ordered W₀.₅Mo₀.₅S₂, 2D sheet
functional: PBEsol
ionization energy: 5.70 eV

tetragonal AgNaO (space group #139), initial structure: I4̄m2
functional: PBEsol
static dielectric constant: 6.7

trigonal PtPdFe₂ (space group #156), same cell size and shape as Fe₂PdNi
functional: PBEsol
theoretical band gap: 0.00 eV

cubic Ti₂LaKO₆ (space group #225)
functional: PBE0
remark: doubtful: it includes the strain energy of another functional's geometry
energy relative to the Amm2 order: 61.88 meV/atom